Computed values

[r2SCAN] Co2FeMn (P4/mmm): volume = 11.5 Å³ per atom
[r2SCAN+rVV10] PbCs2GeBr6 (Fm-3m): formation energy = -1.34 eV per atom
[r2SCAN+rVV10] C26H30N8NiS4 (P-1): nearest neighbours (C–H) = 1.08 Å, nearest neighbours (C–N) = 1.16 Å, nearest neighbours (C–C) = 1.36 Å, nearest neighbours (C–S) = 1.74 Å, nearest neighbours (Ni–S) = 2.16 Å
[r2SCAN+rVV10] PbNaCs2Br5 (Cmc21): nearest neighbours (Na–Br) = 2.75 Å, nearest neighbours (Pb–Br) = 2.98 Å, nearest neighbours (Cs–Br) = 3.47 Å